Computed values

crystal; space group; system; method; work function [eV]
cubic LiMg2Ag(110); Fm-3m, cubic; slab thickness = 9.4 Å; WC; 3.90
NbWS4; -; Sc replacing Nb (Sc_Nb) in a sheet, 1/6 substitution; DFT (PBEsol); 5.96